formula, symmetry, case, functional, result
MgYPd, P-62m, "(10-10) surface, 19.2 Å film", r2SCAN+D3(BJ)-ATM, DOS near EF (about ±0.2 eV) 0.788 states/eV per atom
Cs3KRb2S6 (cesium potassium rubidium sulfide), Imm2, -, MACE-MPA-0 (machine-learned potential), V/N 40.6 A^3/atom
tetragonal SRO, I4/mcm, "Si_O center (6-fold site), sublattice concentration 1/24", hybrid DFT (HSE06), DOS near EF (about ±0.4 eV) 0.036 states/eV per atom; spin polarization near EF -94.74 %; total magnetization of the cell 14 Bohr magnetons; largest atomic spin magnetic moment 1.277 Bohr magnetons
KLiAgVO4, I-4, -, DFT (r2SCAN), calculated Eg 2.71 eV